First-principles data

Calculations on a Ga atom (bonded to 4 O; 3.05 Å from the defect) at an O vacancy (charge +2; the missing O was bonded to 3 Ga and 1 Zn; nearest metals Ga at 2.1 Å, Zn at 2.3 Å, Ga at 2.4 Å, Ga at 2.4 Å and Ga at 3.1 Å) in InGaZnO4 (amorphous, low density, 5.53 g/cm³) with r2SCAN meta-GGA (remark: such values missed their lab check; a learned potential made the glass) yield a ⁷¹Ga NMR quadrupolar coupling parameter C_Q of 15.1 MHz and an EFG asymmetry parameter η of 0.53.